First-principles data

V2S5 (I4/mmm) by DFT (r2SCAN) (remark: doubtful: it includes the strain energy of another functional's geometry) => formation enthalpy -0.44 eV per atom
NiO8ICl (R3) by rVV10 => formation enthalpy -0.16 eV per atom
Au2CuIn (Pmmm) by rev-vdW-DF2 => formation enthalpy -0.07 eV per atom
Ge2SiN4 (Pm) by PW91 (remark: doubtful: it includes the strain energy of another functional's geometry) => formation enthalpy -0.31 eV per atom
FeCoNi2 (Pmma) by AM05 (remark: doubtful: it includes the strain energy of another functional's geometry) => formation enthalpy -0.05 eV per atom
CoZnV4O8 (I-4) by PBE+U => formation enthalpy -2.30 eV per atom
CuAl (R-3m) by SevenNet-0 (machine-learned potential) => formation enthalpy -0.15 eV per atom [lab value: CuAl (C2/m): formation enthalpy = -9.8 kcal/mol (298 K)]
GaSbSTe2 (R3m) by PBE+D3(BJ) => formation enthalpy -0.24 eV per atom
ordered PbS0.5Se0.5 (C2/m) by rSCAN => formation enthalpy -0.68 eV per atom
PbAl2ZrO6 (P4/mmm) by DFT (PBEsol) => formation enthalpy -2.60 eV per atom
Ta4O5S5 (P-1) by DFT (PBE) => formation enthalpy -1.64 eV per atom
InSbSeTe2 (Imm2) by DFT (PBE) => formation enthalpy -0.17 eV per atom